We ran r2SCAN on interstitial carbon near the interface of nitridated SiO2 on 4H-polytype SiC(11-20) (interface 2, site 7.3 Å inside 4H-SiC, bonding (1C, 2Si) at +2 and (1C, 3Si) at -2) (remark: one site in one model; the same calculation in HSE06 missed its lab check) and found that its ε(+2/+1) − E_VBM, 4H-SiC is 0.55 eV, its ε(+1/0) − E_VBM, 4H-SiC is 1.13 eV, its ε(0/-1) − E_VBM, 4H-SiC is 2.28 eV and its ε(-1/-2) − E_VBM, 4H-SiC is 2.44 eV.